{"compound": "Ba2MnPd2", "space_group": "P-3m1", "method": "r²SCAN+rVV10", "largest local moment [μ_B]": 4.13, "μ_0M [T]": 0.00, "absolute DOS spin polarization at E_F [%]": 0.00, "energy by which FM order is favored over the best competing order [meV per magnetic atom]": -82}
{"compound": "Mn3Si2O(PO4)6", "space_group": "R-3c", "method": "r²SCAN+U", "largest local moment [μ_B]": 2.58, "μ_0M [T]": 0.00, "energy by which FM order is favored over the best competing order [meV per magnetic atom]": -7}
{"compound": "Mn5Ir4B24", "space_group": "P2/m", "method": "r²SCAN", "remark": "the magnetic order is undecided", "largest local moment [μ_B]": 0.75, "μ_0M [T]": 0.03, "absolute DOS spin polarization at E_F [%]": 8, "energy by which FM order is favored over the best competing order [meV per magnetic atom]": -9}
{"compound": "Ca4La4IrPd31Al8", "space_group": "Pmmm", "method": "r²SCAN", "remark": "the magnetic order is undecided", "largest local moment [μ_B]": 0.39, "μ_0M [T]": 0.00, "absolute DOS spin polarization at E_F [%]": 0.00, "energy by which FM order is favored over the best competing order [meV per magnetic atom]": -1}
{"compound": "CoCuBe2", "space_group": "P4/mmm", "method": "r²SCAN", "largest local moment [μ_B]": 1.12, "μ_0M [T]": 0.00, "absolute DOS spin polarization at E_F [%]": 0.00, "energy by which FM order is favored over the best competing order [meV per magnetic atom]": -55}
{"compound": "MnCoPt2", "space_group": "P2/m", "method": "r²SCAN", "largest local moment [μ_B]": 3.94, "μ_0M [T]": 0.00, "absolute DOS spin polarization at E_F [%]": 0.00, "energy by which FM order is favored over the best competing order [meV per magnetic atom]": -79}
{"compound": "BaFe3Si3", "space_group": "P63/m", "method": "r²SCAN", "largest local moment [μ_B]": 2.44, "μ_0M [T]": 0.01, "absolute DOS spin polarization at E_F [%]": 7, "energy by which FM order is favored over the best competing order [meV per magnetic atom]": -55}
{"compound": "MnPdTeO6", "space_group": "P-31c", "method": "HSE", "largest local moment [μ_B]": 4.32, "μ_0M [T]": 0.00, "energy by which FM order is favored over the best competing order [meV per magnetic atom]": -6}
{"compound": "Ba12MoZnSn3P11", "space_group": "P1", "method": "r²SCAN+rVV10", "largest local moment [μ_B]": 2.48, "μ_0M [T]": 0.00, "energy by which FM order is favored over the best competing order [meV per magnetic atom]": -1}
{"compound": "Cu2ScO4", "space_group": "C2/c", "method": "r²SCAN+U", "largest local moment [μ_B]": 0.63, "μ_0M [T]": 0.00, "energy by which FM order is favored over the best competing order [meV per magnetic atom]": -5}
{"compound": "PtVO4", "space_group": "I41md", "method": "r²SCAN", "largest local moment [μ_B]": 0.83, "μ_0M [T]": 0.00, "energy by which FM order is favored over the best competing order [meV per magnetic atom]": -6}
{"compound": "Ti4C2Bi3", "space_group": "Immm", "method": "r²SCAN+rVV10", "largest local moment [μ_B]": 0.37, "μ_0M [T]": 0.00, "absolute DOS spin polarization at E_F [%]": 0.00, "energy by which FM order is favored over the best competing order [meV per magnetic atom]": -21}
{"compound": "LiZn7Ni7AlO16", "space_group": "R3m", "method": "r²SCAN+U", "largest local moment [μ_B]": 1.68, "μ_0M [T]": 0.08, "energy by which FM order is favored over the best competing order [meV per magnetic atom]": -6}
{"compound": "NaFe12Sb6", "space_group": "P-31m", "method": "r²SCAN", "largest local moment [μ_B]": 2.74, "μ_0M [T]": 1.12, "absolute DOS spin polarization at E_F [%]": 35, "energy by which FM order is favored over the best competing order [meV per magnetic atom]": 17}
{"compound": "Er8MnAl7O24", "space_group": "P-1", "method": "r²SCAN0", "remark": "4f moments left out; the magnetic order is undecided", "largest local moment [μ_B]": 3.32, "μ_0M [T]": 0.12, "energy by which FM order is favored over the best competing order [meV per magnetic atom]": 0.0}
{"compound": "Mn2FeGaAl2", "space_group": "P4/mmm", "method": "r²SCAN", "remark": "the magnetic order is undecided", "largest local moment [μ_B]": 3.28, "μ_0M [T]": 0.00, "absolute DOS spin polarization at E_F [%]": 0.00, "energy by which FM order is favored over the best competing order [meV per magnetic atom]": -42}
{"compound": "Fe2SiN3", "space_group": "Cmc21", "method": "r²SCAN", "largest local moment [μ_B]": 3.25, "μ_0M [T]": 0.00, "absolute DOS spin polarization at E_F [%]": 0.00, "energy by which FM order is favored over the best competing order [meV per magnetic atom]": -270}
{"compound": "LaGdSiO5", "space_group": "P21/c", "method": "r²SCAN", "largest local moment [μ_B]": 6.85, "μ_0M [T]": 0.00, "energy by which FM order is favored over the best competing order [meV per magnetic atom]": -3}
{"compound": "CaFeO4", "space_group": "I41/amd", "method": "r²SCAN+U", "largest local moment [μ_B]": 1.38, "μ_0M [T]": 0.00, "energy by which FM order is favored over the best competing order [meV per magnetic atom]": -17}
{"compound": "Ni12Zn4B", "space_group": "Im-3m", "method": "r²SCAN", "largest local moment [μ_B]": 0.51, "μ_0M [T]": 0.25, "absolute DOS spin polarization at E_F [%]": 73, "energy by which FM order is favored over the best competing order [meV per magnetic atom]": 39}
{"compound": "TiB3O6", "space_group": "C2/m", "method": "r²SCAN", "largest local moment [μ_B]": 0.43, "μ_0M [T]": 0.00}
{"compound": "Fe3NiAl4", "space_group": "P4/mmm", "method": "r²SCAN", "largest local moment [μ_B]": 2.38, "μ_0M [T]": 0.00, "absolute DOS spin polarization at E_F [%]": 0.00}
{"compound": "Ti2OsO6", "space_group": "Pbcn", "method": "r²SCAN", "largest local moment [μ_B]": 0.99, "μ_0M [T]": 0.00, "energy by which FM order is favored over the best competing order [meV per magnetic atom]": -6}
{"compound": "double perovskite Ba2CaOsO6", "method": "GGA-PBEsol", "largest local moment [μ_B]": 0.68, "μ_0M [T]": 0.00, "absolute DOS spin polarization at E_F [%]": 0.00, "energy by which FM order is favored over the best competing order [meV per magnetic atom]": -31}